First-principles data

Crystal & Case & Theory & Remark & Result \\
\hline
Si3Ge (P-4m2) with C on 0.521% of the Si sites (1.9×10²⁰ cm⁻³) & ordered alloy, periodic array of neutral dopants, site beside 4 Si, at the undoped r2SCAN lattice, site symmetry -42m, no spin-orbit coupling & LAK on r2SCAN geometries & not checked against measurements; another form is close in energy, and other methods may prefer it & height of the conduction valley at 0.33 of the Γ-to-Z distance above the conduction band minimum in the pristine host 0.156 eV; Δ(E$_{valley}$ − E$_{CBM}$) on doping for the conduction valley at fraction 0.33 from Γ toward Z 0.010 eV \\
Si$_{3}$Ge (P-4m2) with a substitutional Tl concentration of 7.5×10²⁰/cm³ (6.25% of Ge lattice sites) & ordered alloy, periodically repeated neutral dopants, lattice constants fixed at the undoped r2SCAN values, no SOC & HSE06 on r2SCAN geometries & not checked against measurements & height of the conduction valley at 0.33 of the Γ-to-Z distance above the conduction band minimum in the pristine host 0.179 eV; Δ(E$_{valley}$ − E$_{CBM}$) on doping for the conduction valley at fraction 0.33 from Γ toward Z 0.013 eV \\
Si$_{3}$Ge (P-4m2) with a substitutional Se concentration of 7.5×10²⁰/cm³ (2.08% of Si lattice sites) & ordered alloy host, neutral dopants in a periodic supercell, site with 2 Si and 2 Ge neighbors, lattice fixed at undoped r2SCAN values, C$_{2v}$ site, without spin-orbit coupling & HSE06 on r2SCAN geometries & not checked against measurements; another form is close in energy, and other methods may prefer it; its carriers are neither clearly free nor bound & height of the conduction valley at 0.33 of the Γ-to-Z distance above the conduction band minimum in the pristine host 0.179 eV \\